Q: What does r2SCAN+rVV10 with HSE06 band edges give for TiO2 (100) (P4_2/mnm)/MgF2 (100) (P4_2/mnm), coincidence cell 2?
A: The barrier height for holes going from TiO2 to MgF2 is 2.84 eV and the barrier height for electrons going from MgF2 to TiO2 is -3.42 eV.

Task: estimate the r2SCAN+rVV10 with HSE06 band edges result for ZnS (110) (F-43m)/La2TiO5 (001) (Pnma).
Answer: barrier height for holes going from ZnS to La2TiO5 1.26 eV and barrier height for electrons going from La2TiO5 to ZnS -0.433 eV

Task: estimate the r2SCAN+rVV10 with HSE06 band edges result for MgI2 (0001) (P-3m1)/CrSBr (001) (Pmmn).
Answer: barrier height for holes going from MgI2 to CrSBr 0.247 eV and barrier height for electrons going from CrSBr to MgI2 2.65 eV

Task: estimate the r2SCAN+rVV10 with HSE06 band edges result for Pm-3m BaSnO3(100) on I-42d MgGeP2(001).
Answer: barrier height for holes going from BaSnO3 to MgGeP2 -2.27 eV and barrier height for electrons going from MgGeP2 to BaSnO3 -1.77 eV

Q: What does r2SCAN+rVV10 with HSE06 band edges give for Fm-3m SrCl2(110) on Ama2 Sr2SnS4(010)?
A: The barrier height for holes going from SrCl2 to Sr2SnS4 is -2.63 eV and the barrier height for electrons going from Sr2SnS4 to SrCl2 is 0.428 eV.

Q: What does r2SCAN+rVV10 with HSE06 band edges give for LiF (100) (Fm-3m)/ZnCl2 (010) (Pna2_1)?
A: The barrier height for holes going from LiF to ZnCl2 is -2.17 eV and the barrier height for electrons going from ZnCl2 to LiF is 4.11 eV.

Q: What does r2SCAN+rVV10 with HSE06 band edges give for SrZrN2 (10-14) (R-3m)/Zr3N4 (101) (Pnma)?
A: The barrier height for holes going from SrZrN2 to Zr3N4 is 0.148 eV and the barrier height for electrons going from Zr3N4 to SrZrN2 is -0.659 eV.

Task: estimate the r2SCAN+rVV10 with HSE06 band edges result for MoS2 (0001) (P6_3/mmc)/Ag2ZnSnS4 (001) (I-42m).
Answer: barrier height for holes going from MoS2 to Ag2ZnSnS4 -0.538 eV and barrier height for electrons going from Ag2ZnSnS4 to MoS2 -0.417 eV

Q: What does r2SCAN+rVV10 with HSE06 band edges give for GaN (10-10) (P6_3mc)/NdBO3 (101) (Pnma) (remark: 4f levels left out)?
A: The barrier height for holes going from GaN to NdBO3 is 1.45 eV and the barrier height for electrons going from NdBO3 to GaN is -1.78 eV.

Task: estimate the r2SCAN+rVV10 with HSE06 band edges result for AlO2H (100) (Pnma)/CaAl4O7 (100) (C2/c).
Answer: barrier height for holes going from AlO2H to CaAl4O7 -0.484 eV and barrier height for electrons going from CaAl4O7 to AlO2H 1.49 eV

Task: estimate the r2SCAN+rVV10 with HSE06 band edges result for CaF2 (111) (Fm-3m)/GeSe (100) (Pnma).
Answer: barrier height for holes going from CaF2 to GeSe -4.90 eV and barrier height for electrons going from GeSe to CaF2 3.27 eV

Q: What does r2SCAN+rVV10 with HSE06 band edges give for AlSb (110) (F-43m)/CsF (110) (Fm-3m), coincidence cell 3?
A: The barrier height for holes going from AlSb to CsF is 6.40 eV and the barrier height for electrons going from CsF to AlSb is 0.604 eV.

Q: What does r2SCAN+rVV10 with HSE06 band edges give for Fm-3m SrF2(110) on Pnma SrSnO3(001)?
A: The barrier height for holes going from SrF2 to SrSnO3 is -1.93 eV and the barrier height for electrons going from SrSnO3 to SrF2 is 3.56 eV.

Task: estimate the r2SCAN+rVV10 with HSE06 band edges result for Fd-3m ZnGa2O4(110) on P-4m2 AlGaAs2(112) [zincblende (110)].
Answer: barrier height for holes going from ZnGa2O4 to AlGaAs2 -3.13 eV and barrier height for electrons going from AlGaAs2 to ZnGa2O4 -0.462 eV

Q: What does r2SCAN+rVV10 with HSE06 band edges give for SrSe (100) (Fm-3m)/CaMg2As2 (0001) (P-3m1)?
A: The barrier height for holes going from SrSe to CaMg2As2 is -1.51 eV and the barrier height for electrons going from CaMg2As2 to SrSe is -0.408 eV.

Task: estimate the r2SCAN+rVV10 with HSE06 band edges result for Fm-3m CdO(100) on P42/mnm SnO2(100), fit 3.
Answer: barrier height for holes going from CdO to SnO2 1.49 eV and barrier height for electrons going from SnO2 to CdO -0.485 eV

Task: estimate the r2SCAN+rVV10 with HSE06 band edges result for BaO (100) (Fm-3m)/LiF (100) (Fm-3m).
Answer: barrier height for holes going from BaO to LiF 4.08 eV and barrier height for electrons going from LiF to BaO -4.54 eV

Task: estimate the r2SCAN+rVV10 with HSE06 band edges result for Al2O3 (11-23) (R-3c)/RbNdO2 (10-14) (R-3m) (remark: 4f levels left out).
Answer: barrier height for holes going from Al2O3 to RbNdO2 -0.677 eV and barrier height for electrons going from RbNdO2 to Al2O3 2.73 eV

Q: What does r2SCAN+rVV10 with HSE06 band edges give for NaF (100) (Fm-3m)/PdS (001) (P4_2/m)?
A: The barrier height for holes going from NaF to PdS is -3.30 eV and the barrier height for electrons going from PdS to NaF is 4.65 eV.

Task: estimate the r2SCAN+rVV10 with HSE06 band edges result for CeO2 (111) (Fm-3m)/Si3N4 (0001) (P6_3/m).
Answer: barrier height for holes going from CeO2 to Si3N4 -1.99 eV and barrier height for electrons going from Si3N4 to CeO2 -4.30 eV

Task: estimate the r2SCAN+rVV10 with HSE06 band edges result for TiO2 (112) (I4_1/amd)/TlBr (110) (Pm-3m), coincidence cell 3.
Answer: barrier height for holes going from TiO2 to TlBr -2.27 eV and barrier height for electrons going from TlBr to TiO2 -0.529 eV

Task: estimate the r2SCAN+rVV10 with HSE06 band edges result for ZrOS (110) (P2_13)/MoS2 (0001) (P6_3/mmc).
Answer: barrier height for holes going from ZrOS to MoS2 -1.26 eV and barrier height for electrons going from MoS2 to ZrOS 0.772 eV

Q: What does r2SCAN+rVV10 with HSE06 band edges give for SrF2 (110) (Fm-3m)/XeF2 (110) (I4/mmm), coincidence cell 3?
A: The barrier height for holes going from SrF2 to XeF2 is -0.619 eV and the barrier height for electrons going from XeF2 to SrF2 is 4.57 eV.

Q: What does r2SCAN+rVV10 with HSE06 band edges give for NaF (100) (Fm-3m)/LiF (100) (Fm-3m)?
A: The barrier height for holes going from NaF to LiF is 0.632 eV and the barrier height for electrons going from LiF to NaF is -2.38 eV.